CsZnAs in P-6m2 | DFT-PBEsol | electron effective mass m*: 0.05 m_0
Al4BAs5 in R3m | optB86b-vdW | electron effective mass m*: 0.10 m_0